Computed values

Calculations on the (10-10) surface of YScN2 in R-3m (6.7 Å film) with TASK yield an electron affinity of 1.84 eV.
With vdW-DF2, we obtain for $\mathrm{C_{i}}^{0}$ in monoclinic ScCu$_{5}$Ga$_{7}$ in C2 (26-atom supercell) an electronic DOS in a window of about ±0.4 eV centered on the Fermi energy of 0.284 states/eV per atom.
Calculations on a (10$\bar{1}$1)-oriented surface of trigonal RuRh in P$\bar{3}$m1 (thickness t = 9.0 Å) with r2SCAN meta-GGA yield a work function of 4.65 eV.
Calculations on $\mathrm{Cu_{Hf}}$ in scheelite-type hafnium germanate (site fraction 1/8) with r2SCAN meta-GGA yield a unit-cell edge length a of 4.842 angstrom, a cell length c of 10.58 angstrom, a mean distance between the dopant and its 8 nearest neighbours of 2.243 angstrom and a relative change in volume per atom of 0.028 %.
With PET-OMat-S (machine-learned potential), we obtain for tetragonal Zr$_{2}$CrZn in P4/mmm a ΔE$_{f}$ of -0.06 eV/atom.
Calculations on a (1 1 0)-oriented surface of cubic TiNb$_{3}$ in Fm$\bar{3}$m (thickness t = 13.8 Å) with DFT (PBEsol) yield a work function of 4.58 eV.
With DFT (PBEsol), we obtain for a (10$\bar{1}$0)-oriented surface of trigonal Sc$_{3}$RuPt$_{2}$ in P$\bar{3}$m1 (thickness t = 11.8 Å) (remark: doubtful) an electronic DOS in a window of about ±0.2 eV centered on the Fermi energy of 0.509 states/eV per atom.
With HSE06 hybrid DFT, we obtain for $\mathrm{O_{i}}^{0}$ in cubic YSc$_{7}$ in Fm$\bar{3}$m (32-atom supercell) an electronic DOS in a window of about ±0.4 eV centered on the Fermi energy of 1.312 states/eV per atom.
Calculations on hexagonal cobalt metal (Co) in P6/mmm with DFT-LDA yield a μ$_{orb}$ of the most magnetic element of 0.057 μ_B.
With r2SCAN meta-GGA, we obtain for HfTaS2Te2 in P3m1 (remark: doubtful: it includes the strain energy of another functional's geometry) a ΔE$_{f}$ of -1.04 eV/atom.
With DFT (PBEsol), we obtain for a (1 0 1)-oriented surface of tetragonal BaRh$_{2}$Ge$_{2}$ in I4/mmm (thickness t = 7.9 Å) a work function of 3.97 eV.
Calculations on a (0 1 0)-oriented surface of monoclinic Mg$_{6}$S$_{5}$Se in C2/m (thickness t = 11.1 Å) with DFT (PBEsol) yield a valence band maximum below the vacuum level of 5.06 eV.
Calculations on $\mathrm{Ge_{In}}$ (site 2 of 3) in monoclinic In$_{3}$GaAl$_{2}$As$_{6}$ in Cm (site fraction 1/9) with DFT-LDA (remark: doubtful: it includes the strain energy of another functional's geometry) yield a substitutional energy of 1.12 eV.
With HSE06 hybrid DFT, we obtain for $\mathrm{Ir_{Rh}}$ (next to 1 P) in tetragonal Rh$_{2}$Ni$_{2}$AsP in P4mm (site fraction 1/8) a substitutional energy of 0.94 eV.
With HSE06 hybrid DFT, we obtain for $\mathrm{Fe_{Hg}}$ in orthorhombic Cu$_{2}$HgSiSe$_{4}$ in Pmn2$_{1}$ (site fraction 1/4) a calculated maximum gap around the Fermi energy of 1.243 eV, a calculated HOMO-LUMO gap of 1.243 eV, a total magnetic moment per cell of 4 μ_B and a largest atomic spin magnetic moment of 3.593 μ_B.
Calculations on a neutral W vacancy in WPt6Ag in P4/mmm (32-atom cell) with LAK yield an electronic DOS in a window of about ±0.4 eV centered on the Fermi energy of 0.766 states/eV per atom.